DFT results

[SCAN] ordered Sn0.5Si0.5O2 (Pmmm): computed E_g = 2.03 eV